Calculated properties

surface reaction RhH(PF3)2* + H* ⟶ Rh(PF3)2* + H2* on the Rh(111) slab
functional: optB88-vdW//rev-vdW-DF2
remark: this method puts whole depositions too far uphill; a bond is so stretched that an adsorbate may be little more than its pieces; a ligand is bound by another atom than usual
ΔE_r (each adsorbed species calculated separately): 0.59 eV

Ta4N3 (#139), Ru substituting for Ta (RuTa), chemically ordered alloy, energetically preferred inequivalent site
functional: DFT (r2SCAN)
remark: not checked against measurements
solution energy of Ru relative to bulk Ru and bulk Ta: 2.28 eV

RuNbB (#51), r²SCAN geometry, b < c < a setting
functional: hybrid DFT (HSE06)
specific Sharvin conductance, (111) plane: 0.658 ×10¹⁵ S/m²

AlN with 16.7% cation-site B doping in the layered-hexagonal (h-BN-type) phase, layers held planar, fully relaxed, single Al40B8N48 SQS
functional: r²SCAN+rVV10
volume per cation site: 19.01 Å^3
c-to-a ratio: 1.444

gaseous TaCl3(NC4H8), name: trichloro(pyrrolidino)tantalum
functional: ωB97M-V//ωB97X-D3(BJ)
remark: not checked against measurements; a ground state's spin is unsure
adiabatic electron affinity: 1.11 eV

gas-phase reaction Hf(NMe2)3(NiPr2) → Hf(NMe2)3 + NiPr2
functional: a collision-limit estimate on r²SCAN-D4//PBE0-D3(BJ)
remark: not checked against measurements
log10 k_∞ (s⁻¹), upper bound, 200 °C: -19.4
log10 k_∞ (s⁻¹), upper bound, 300 °C: -12.4
log10 k_∞ (s⁻¹), upper bound, 400 °C: -7.6

amorphous In-Ga-Zn oxide (In:Ga:Zn = 2:1:1), Zn atom (bonded to 4 O at 1.90 to 2.00 Å), defect-free, quenched sample 1
functional: LAK on r²SCAN geometries
remark: such values missed their lab check; a learned potential made the glass
⁶⁷Zn quadrupole coupling constant (C_Q): 13.9 MHz

perovskite polymorph of SrTiO3, (110) film at -1% biaxial strain, space group Imm2, pseudocubic axes a ≤ b, single domain at 0 K and fixed strain
functional: r²SCAN+rVV10 with PBEsol's Born charges and ε∞
remark: this method missed its lab check; a very soft mode makes the permittivity uncertain normal to the film; functionals disagree over twofold along one direction; functionals disagree on whether it's polar; the cell is polar, so this may be a frozen ferroelectric's response; omits the quantum motion that keeps real SrTiO3 non-polar
⟨ε_s⟩: 730
static ε_r perpendicular to the film surface: 1030
static k-value in the a direction: 950
ε_b(0): 960
static ε_r along c: 271

gaseous ZrBr2, name: zirconium dibromide
functional: PBE0-D3(BJ)//ωB97X-D3(BJ)
remark: not checked against measurements; a ground state's spin is unsure
adiabatic electron affinity: 1.34 eV
vertical detachment energy (VDE) of the anion: 1.39 eV

a-GaZnO (Ga:Zn = 5:1), O atom (neighbours Ga at 1.79 Å (which has 4 O), Ga at 1.88 Å (4 O), Ga at 1.91 Å (5 O)), defect-free, melt-quenched sample 2
functional: HSE06 ΔSCF on r²SCAN geometries
remark: not checked against measurements; a learned potential made the glass
ΔBE(O 1s) relative to the O mean in the defect-free film: 0.86 eV

deposition of WSi2(s) from WO2Cl2(g) and 10 SiH3Cl(g), releasing 6 SiCl2(g), 2 SiO(g) and 15 H2(g)
functional: r²SCAN+rVV10//rev-vdW-DF2
remark: this method missed its lab check, putting depositions too far uphill
ΔE_elec of reaction: 11.13 eV
thermodynamic driving force as ΔG of reaction at 200 °C, each gas at 1 bar: 3.36 eV
thermodynamic driving force as ΔG of reaction at 300 °C, each gas at 1 bar: 1.92 eV
thermodynamic driving force as ΔG of reaction at 400 °C, each gas at 1 bar: 0.46 eV

4H-carborundum, F substituting for C (FC), quasi-cubic C site, spin moment 0 μB in charge state +1 and 1 μB in charge state 0
functional: HISS
remark: such values missed their lab check
vertical photoionization energy for electron emission from charge state 0: 1.31 eV
classical (Franck-Condon) emission energy for radiative hole capture at charge 0: 2.37 eV

cobalt cluster (n = 5) on a bare TiN(100) substrate, minimum-energy configuration found, non-reacted with the surface
functional: r²SCAN+rVV10
remark: this method missed its lab check; the reference is hcp Co, though this method puts fcc lower
formation energy per atom relative to the bulk metal: 1.39 eV

transition state for diffusion of C into the stepped Ir(211) surface, 1.4 C/nm², most stable surface site ↔ most stable subsurface site within the top 2.15 Å
functional: rev-vdW-DF2
C height above the topmost atoms of the clean surface: -0.60 Å
distance from the carbon atom to its nearest iridium neighbor: 1.84 Å
AIM atomic charge q_C: -0.38 e

gas-phase reaction SiCl3(CH2CH2CH3) + Si(OH)(CH3)(OSiH3)2 → Si(CH3)(OSiH3)2(OSiCl2(CH2CH2CH3)) + HCl, second reactant: a molecular model of a silanol beside a methyl; surface modeled: a low-k organosilicate
functional: ωB97X-D3(BJ)
r(Si–Cl) of the reacting bond in the first reactant: 2.04 Å
Mayer bond order in reactant 1 of the Si–Cl bond involved in the reaction: 1.20
Hirshfeld partial charge on the Si atom of the first reactant: 0.36 e
H–O interatomic distance for the bond undergoing reaction in the second reactant: 0.96 Å
Mayer bond index for the H-O bond that reacts in the second reactant: 0.93

Hf0.5Zr0.5O2/SiO2 on Si(001), O atom (bonded to 2 Si at 1.65 to 1.66 Å with an angle of 139°; 2.6 Å from the defect's centre; 2.9 Å into the amorphous SiO2 from the Si/SiO2 interface at the channel's upper face) at an O vacancy (charge 0; 2.2 Å into the amorphous SiO2 from the Si/SiO2 interface at the channel's upper face) in a stack
functional: PBEsol ΔSCF on HSE06 geometries
remark: atoms' shifts narrowly missed their lab check; one small model of the interface
ΔE_B(O 1s) relative to the same atom in the defect-free system: -0.38 eV
ΔE_B^initial(O 1s) vs. the same atom without the defect: -0.08 eV
final-state component of the O 1s CLS vs. the same atom in the defect-free cell: -0.30 eV

Co(acac)2 adsorbed on Co/Si-terminated CoSi(100) precovered with 15.4 Si per nm², 1.56 nm² cell, acac: acetylacetonate
functional: optB88-vdW//rev-vdW-DF2
remark: the same calculation in rev-vdW-DF2 missed its lab check on clean surfaces; the surface itself rearranges; the layer is metastable
surface binding energy of the adsorbate, E_b (negative if bound): -2.51 eV
adsorption energy relative to that on the clean surface (positive = destabilized): 0.52 eV

HN(CH3)2_ads → CH3NHCH2_ads + H_ads on silicon-terminated CoSi2(111)
functional: optB88-vdW//rev-vdW-DF2
remark: the same calculation in rev-vdW-DF2 missed its lab check
forward barrier E_a,fwd, referenced to the adsorbed reactant: 1.40 eV
apparent activation barrier, referenced to the gas-phase reactant: 0.14 eV

reaction HMe-amd* → Me-amd* + H* on Al/Co-terminated CoAl(110), HMe-amd: N,N'-dimethylacetamidine, Me-amd: N,N'-dimethylacetamidinate
functional: harmonic transition-state theory on optB88-vdW//rev-vdW-DF2
remark: the same calculation in rev-vdW-DF2 missed its lab check on barriers
log10 of the forward rate constant in s⁻¹ at 200 °C: 7.9
log10 of the forward rate constant in s⁻¹ at 300 °C: 9.0
log10 of the forward rate constant in s⁻¹ at 400 °C: 9.8
log10 of the backward rate constant in site⁻¹ s⁻¹ at 300 °C and unit coverages: 0.9
log10 of the reactive uptake coefficient per gas-surface collision at T = 300 °C: 0.0

IGZO (ZnInGaO4) (#160), Ge substituting for In (GeIn), modeled as ordered, charge state q = +1
functional: DFT (r2SCAN)
on-site force constant of Ge along the softest direction: 17.0 eV/Å²
on-site force constant of Ge along the intermediate principal axis: 23.1 eV/Å²
on-site IFC of Ge (stiffest axis): 23.1 eV/Å²

Si:Hf0.5Zr0.5O2 in the non-polar Pbcn phase, 18.8% Si on cation sites, fully relaxed, single Hf13Zr13Si6O64 SQS
functional: r²SCAN+rVV10
effective coordination of Si atoms: 5.4
average bond distance of Si to its bonded neighbors: 1.786 Å
effective coordination of Hf atoms: 5.8
average bond distance of Hf to its bonded neighbors: 2.080 Å
effective coordination of Zr atoms: 6.0
average bond distance of Zr to its bonded neighbors: 2.113 Å

antipolar orthorhombic (Pbca) HfO2 doped with 18.8 cat.% Y, charge-compensated by oxygen vacancies on 4.69% of the O sites, fully relaxed, single Hf26Y6O61 SQS
functional: r²SCAN+rVV10
remark: a more distorted form of the stress-free antipolar phase is lower
smallest pseudocubic lattice constant: 5.071 Å
second-longest pseudocubic lattice parameter: 5.120 Å
longest pseudocubic lattice parameter: 5.240 Å

4-layer stack of BN in Ab Bc Cb Ba stacking, atomic planes listed from the bottom, A/B/C for anions and a/b/c for cations
functional: HSE06 on r²SCAN+rVV10 geometries
remark: not checked against measurements
theoretical band gap: 5.51 eV

gas-phase ligand exchange TiCpCl3 + Al(CH3)3 → Ti(CH3)CpCl2 + Al(CH3)2Cl
functional: PW6B95-D3(BJ)//ωB97X-D3(BJ)
remark: not checked against measurements
ΔH_TS (298 K, singlet, step 1 of 2, vs. separated reactants): -13.9 kJ/mol